[PBEsol on HSE06 geometries] cubic In2O3, Os replacing In (Os_{In}), charge +3, spin 1, on the In site with 6 O at a mean 2.19 Å, about C2 symmetry, nucleus: In with 6 O at 2.10 to 2.38 Å, 3.92 Å from the atom with the most spin, mean of 2 alike (remark: the isotropic part lacks core polarization): A_iso(¹¹⁵In) = 6.10 MHz, ¹¹⁵In dipolar hyperfine coupling T (A∥ = A_iso + 2T) = 0.51 MHz